Computed values

formula; space group; method; result
monoclinic Rb₂TiF₈; C2/m, #12; r2SCAN shifted to the HSE06 gap; "refractive index at 589 nm in a direction 14° from the a axis 1.42; index of refraction for b-polarized light (589 nm) 1.44; n at 589 nm along the indicatrix axis 14° from the crystallographic c axis 1.50"
monoclinic Sr₂BiTaO₆; C2/m, #12; r2SCAN shifted to the HSE06 gap with spin–orbit coupling; "index of refraction for b-polarized light (589 nm) 2.30; n at 589 nm along the indicatrix axis 24° from the crystallographic c axis 2.31; refractive index at 589 nm in a direction 59° from the a axis 2.34"
PbBeSiO4; Cm; r2SCAN shifted to the HSE06 gap with spin–orbit coupling; "refractive index at 589 nm in a direction 4° from the a axis 1.92; refractive index at 589 nm nearly normal to the ab plane 1.95; index of refraction for b-polarized light (589 nm) 1.96"
monoclinic CeTiF₇; P2₁, #4; r2SCAN+U shifted to the HSE06 gap; "index of refraction for b-polarized light (589 nm) 1.58; refractive index at 589 nm in a direction 27° from the a axis 1.60; n at 589 nm along the indicatrix axis 15° from the crystallographic c axis 1.63"
rhombohedral Y₂H₄S; R3̄m, #166; r2SCAN shifted to the HSE06 gap; "no(589 nm) 3.17; RI at 589 nm (along c) 2.60"
hexagonal KLuTe₂; P6₃/mmc, #194; r2SCAN+rVV10 shifted to the HSE06 gap; "no(589 nm) 2.81; RI at 589 nm (along c) 2.58"
orthorhombic Cs₃IF₂; Immm, #71; r2SCAN+rVV10 shifted to the HSE06 gap; "refractive index n along [100] at λ = 589 nm 1.66; index of refraction for b-polarized light (589 nm) 1.66; RI at 589 nm (along c) 1.64"
C20H14F4N4O2; P-1; r2SCAN+rVV10 shifted to the HSE06 gap; "index of refraction at 589 nm along a principal axis tilted 14° from b 1.63; n at 589 nm along the indicatrix axis 32° from the crystallographic c axis 1.85; refractive index at 589 nm in a direction 42° from the a axis 1.93"
zincalstibite (Zn₂AlSb(OH)₁₂); -; r2SCAN+rVV10 shifted to the HSE06 gap; "no(589 nm) 1.62; RI at 589 nm (along c) 1.61"
C5H5BBrNO2; P21/c; r2SCAN+rVV10 shifted to the HSE06 gap; "refractive index at 589 nm in a direction 7° from the a axis 1.65; refractive index at 589 nm nearly normal to the ab plane 1.87; index of refraction for b-polarized light (589 nm) 1.93"
monoclinic K₂TcBr₂F₄; C2/m, #12; r2SCAN shifted to the HSE06 gap; "n at 589 nm along the indicatrix axis 22° from the crystallographic c axis 1.61; index of refraction for b-polarized light (589 nm) 1.64; refractive index at 589 nm in a direction 20° from the a axis 1.91"
monoclinic SmFeGe₂O₇; P2₁/c, #14; r2SCAN+U shifted to the HSE06 gap; "refractive index at 589 nm in a direction 48° from the a axis 1.89; n at 589 nm along the indicatrix axis 20° from the crystallographic c axis 1.93; index of refraction for b-polarized light (589 nm) 2.00"